First-principles data

[r²SCAN+SOC] orthorhombic Ti4PdAg [Cmmm]: atomic volume = 17 A^3/atom
[DFT (r2SCAN)] rhombohedral Cu2Ni3Sn2 [R-3m]: atomic volume = 14 A^3/atom
[hybrid DFT (HSE06)] monoclinic CuAuAg4 [C2/m]: atomic volume = 17 A^3/atom
[BEEF-vdW] PtZn2Ga [P63/mmc]: atomic volume = 17 A^3/atom
[HISS] tetragonal Hf2GaSb3 [P-4m2]: atomic volume = 22 A^3/atom
[SCAN+rVV10] monoclinic SiAs [C2/m], at 1.5 GPa: atomic volume = 22 A^3/atom
[r²SCAN+D3(BJ)-ATM] orthorhombic InAl3Sb4 [Pmm2]: atomic volume = 30 A^3/atom
[DFT (PBEsol)] hexagonal BaPd2Cu3 [P6/mmm]: atomic volume = 17 A^3/atom